First-principles data

## BN2Sc (Pmm2, no. 25), in the unit cell of AlBN2
TPSS results
density of states N(E) averaged over approximately E_F ± 0.2 eV: 0.171 states/eV per atom

## Al2GaP3 (Imm2, no. 44), in the unit cell of GaAl2As3
PET-OMat-S (machine-learned potential) results
softest optical mode frequency at q = 0 (negative if unstable): 120.2 cm^-1

## CdPbSSe (R3m, no. 160)
DFT (PBE) results
theoretical energy band gap: 0.92 eV

## GeSc4Te7 (P-3m1, no. 164)
rev-vdW-DF2 results
electron band mass: 0.59 mₑ

## Au2CuSn3 (R-3c), at 4.5 GPa
DFT (PBEsol) results
remark: doubtful: the average over energy may be far from the value at the Fermi level itself, and can even change the other way
density of states N(E) averaged over approximately E_F ± 0.4 eV: 0.332 states/eV per atom

## GaInO3 (R3m, no. 160)
DFT (PBEsol) results
remark: doubtful
static relative permittivity: 22.8

## C2MgNa2O6 (R-3, no. 148), external pressure of 2.5 GPa
HSE06+D3(BJ)-ATM results
theoretical minimum direct band gap: 6.640 eV

## AgBr4KPd (Pmmm, no. 47)
DFT-LDA results
remark: doubtful: the gap is so narrow that the bands may be inverted
harmonic average of the effective mass of holes over crystal directions: 0.982 mₑ